First-principles data

Compound; Case; Method; Remark; Result
hydroxylated α-Al2O3(0001), with 15.3 bridging OH per nm²; reaction O-H* + ZrI4 → O-ZrI3* + HI (first ligand exchange), 1.37 nm² cell; transition-state theory on r²SCAN+rVV10; "this method missed its lab check on barriers; a higher saddle may lie on the way; a lower path may exist"; "log10 of the rate constant (s⁻¹) for reaction from the adsorbed state at 100 °C -8.5; log10 of the rate constant (s⁻¹) for reaction from the adsorbed state at 200 °C -3.9; log10 of the rate constant (s⁻¹) for reaction from the adsorbed state at 300 °C -0.9; log10 of the rate constant (s⁻¹) for reaction from the adsorbed state at 400 °C 1.2"
β-Si3N4(0001) with 6.0 Cl and 6.0 NH per nm²; etch step (*N)2(*NH)SiCl + HCl(g) + H2O(g) → (*N)2SiCl2···*NH2 + H2O(g) (HCl adding across the Si-N back bond (to *NH), with H2O as the proton's relay), 1.50 nm² cell; transition-state theory on HSE06-D3(BJ)//r²SCAN+rVV10 with a CCSD(T) cluster correction; "r2SCAN+rVV10 missed its lab check on barriers; a higher saddle may lie on the way; a lower path may exist; the products lie above the transition state"; "log10 of the rate constant in s⁻¹ for reaction from the adsorbed state at 25 °C -29.8; log10 of the rate constant in s⁻¹ for reaction from the adsorbed state at 250 °C -13.4; log10 of the rate constant in s⁻¹ for reaction from the adsorbed state at 600 °C -4.9"
Ge(100)-(2×1) with OH-Ge-Ge-H dimers, all oriented the same way along the row; reaction O-H* + SiH(NMe2)3 → O-SiH(NMe2)2* + HNMe2 (first ligand exchange), surface supercell of 1.28 nm²; transition-state theory on rev-vdW-DF2//r²SCAN+rVV10; r2SCAN+rVV10 missed its lab check on barriers; "log10 of the rate constant in s⁻¹ from the adsorbed state at 100 °C 4.0; log10 of the rate constant in s⁻¹ from the adsorbed state at 200 °C 5.7; log10 of the rate constant in s⁻¹ from the adsorbed state at 300 °C 6.9; log10 of the rate constant in s⁻¹ from the adsorbed state at 400 °C 7.7"
Ta(110) clean surface; reaction SiH3(NiPr2) → SiH3* + NiPr2* (dissociative adsorption), surface supercell of 1.23 nm²; transition-state theory on rev-vdW-DF2//r²SCAN+rVV10; "r2SCAN+rVV10 missed its lab check on barriers; a barrierless path may exist; a lower path may exist"; "log10 of the rate constant in s⁻¹ from the adsorbed state at 100 °C 10.5; log10 of the rate constant in s⁻¹ from the adsorbed state at 200 °C 11.1; log10 of the rate constant in s⁻¹ from the adsorbed state at 300 °C 11.4; log10 of the rate constant in s⁻¹ from the adsorbed state at 400 °C 11.6"
α-cristobalite SiO2(101) with a single-silanol density of 4.9 nm⁻²; "reaction O-SiH(OH)2* + H2O → O-Si(OH)3* + H2 (co-reactant's ligand exchange; following O-H* + SiH(NMe2)3 → O-SiH(NMe2)2* + HNMe2 and then O-SiH(NMe2)2* + H2O → O-SiH(NMe2)(OH)* + HNMe2 and then O-SiH(NMe2)(OH)* + H2O → O-SiH(OH)2* + HNMe2; the grafted Si is bonded to one O of the surface), simulation cell of area 1.63 nm²"; transition-state theory on HSE06-D3(BJ)//r²SCAN+rVV10; "r2SCAN+rVV10 missed its lab check on barriers; a higher saddle may lie on the way"; "log10 of the rate constant (s⁻¹) for reaction from the adsorbed state at 300 °C -2.4; log10 of the rate constant (s⁻¹) for reaction from the adsorbed state at 400 °C -0.2"
H-covered Si(110); reaction H* + H* → H2(g) (recombinative desorption) at two top atoms that face each other across a trough (Ge-H and Ge-H), surface supercell of 1.25 nm²; transition-state theory on HSE06-D3(BJ)//r²SCAN+rVV10; r2SCAN+rVV10 missed its lab check on barriers; "log10[k(400 °C)/s⁻¹] 0.8; log10[k(600 °C)/s⁻¹] 4.0; log10[k(800 °C)/s⁻¹] 6.0; log10[k(1000 °C)/s⁻¹] 7.4"
H-covered Si(100)-(2×1) at 1 ML (one H per dimer atom); reaction Si-H* + V(NMe2)4 → Si-V(NMe2)3* + HNMe2 (ligand exchange on a hydrogen-ended surface), surface supercell of 1.18 nm²; transition-state theory on HSE06-D3(BJ)//r²SCAN+rVV10; "not checked against measurements; a lower path may exist"; "log10 of the rate constant in s⁻¹ from the adsorbed state at 100 °C 2.2; log10 of the rate constant in s⁻¹ from the adsorbed state at 200 °C 4.4; log10 of the rate constant in s⁻¹ from the adsorbed state at 300 °C 5.8; log10 of the rate constant in s⁻¹ from the adsorbed state at 400 °C 6.8"
hydroxylated (111) surface of bixbyite-type In2O3, bearing 3.4 bridging OH groups per square nanometre; "reaction O-H* + O-InMe(dmp)* → (O)2In(dmp)* + CH4 (later ligand exchange; following O-H* + InMe2(dmp) → O-InMe(dmp)* + CH4; the grafted In is bonded to one O and one OH of the surface; dmp = 3-dimethylaminopropyl), surface supercell of 1.78 nm²"; transition-state theory on ωB97M-V//r²SCAN+rVV10; "r2SCAN+rVV10 missed its lab check on barriers; a lower path may exist; may be largely strain"; "log10[k(100 °C)/s⁻¹] -12.3; log10[k(200 °C)/s⁻¹] -6.8; log10[k(300 °C)/s⁻¹] -3.2; log10[k(400 °C)/s⁻¹] -0.7"
hydroxylated anatase TiO2(001) with 4.7 terminal OH/nm²; "reaction O-H* + O-TiI3* → (O)2TiI2* + HI (later ligand exchange; following O-H* + TiI4 → O-TiI3* + HI; the grafted Ti is bonded to one O and one OH of the surface), surface supercell of 1.28 nm²"; transition-state theory on r²SCAN+rVV10; this method missed its lab check on barriers; "log10[k(100 °C)/s⁻¹] 7.9; log10[k(200 °C)/s⁻¹] 8.8; log10[k(300 °C)/s⁻¹] 9.3; log10[k(400 °C)/s⁻¹] 9.8"
otherwise H-covered 4H-SiC(000-1); reaction F* + H* → HF(g) (recombinative desorption) at two neighbouring top atoms (C-F and C-H), 0.98 nm² cell; transition-state theory on HSE06-D3(BJ)//r²SCAN+rVV10 with a ωB97M-V cluster correction; "r2SCAN+rVV10 missed its lab check on barriers; a spin crossing wasn't calculated; its electronic state is in doubt"; "lg(k/s⁻¹) for passage through the transition state at 1100 °C 2.4; lg(k/s⁻¹) for passage through the transition state at 1350 °C 4.4; lg(k/s⁻¹) for passage through the transition state at 1600 °C 5.8"
otherwise clean GaAs(001)-β2(2×4); "reaction AsH2C(CH3)3(g) + Cl* → AsHC(CH3)3* + HCl(g) (exchange with a surface group; the molecule's H atom bonds to the surface group's Cl atom, and the rest of the molecule stays on the surface) at a surface Ga atom at the trench's edge, a neighbouring As bears H, 2.55 nm² cell"; transition-state theory on rev-vdW-DF2//r²SCAN+rVV10; "not checked against measurements; a higher saddle may lie on the way; a lower path may exist; the barrier may be largely the molecule's release from another site"; "log10 of the rate constant in s⁻¹ from the adsorbed state at 400 °C -1.0; log10 of the rate constant in s⁻¹ from the adsorbed state at 550 °C 1.6; log10 of the rate constant in s⁻¹ from the adsorbed state at 700 °C 3.3"
OH-covered a-Ta2O5 with 4.7 OH nm⁻²; "reaction O-Zr(NMe2)3* + H2O → O-Zr(NMe2)2(OH)* + HNMe2 (co-reactant's ligand exchange; following O-H* + Zr(NMe2)4 → O-Zr(NMe2)3* + HNMe2; the grafted Zr is bonded to two O and one OH of the surface), surface supercell of 1.27 nm²"; transition-state theory on rev-vdW-DF2//r²SCAN+rVV10; "r2SCAN+rVV10 missed its lab check on barriers; a higher saddle may lie on the way; one patch of a glass that a learned potential made; the reference surface relaxed to a lower form; the starting fragment isn't quite the equation's"; "log10 of the rate constant in s⁻¹ from the adsorbed state at 300 °C 5.3; log10 of the rate constant in s⁻¹ from the adsorbed state at 400 °C 6.4"
adsorbate-free amorphous InGaZnO4; reaction AlMe2(OiPr) → AlMe(OiPr)* + Me* (dissociative adsorption), simulation cell of area 1.16 nm²; transition-state theory on r²SCAN+rVV10; "this method missed its lab check on barriers; a lower path may exist; one patch of a glass that a learned potential made"; "log10 of the rate constant (s⁻¹) for reaction from the adsorbed state at 100 °C 7.2; log10 of the rate constant (s⁻¹) for reaction from the adsorbed state at 200 °C 8.2; log10 of the rate constant (s⁻¹) for reaction from the adsorbed state at 300 °C 8.9; log10 of the rate constant (s⁻¹) for reaction from the adsorbed state at 400 °C 9.3"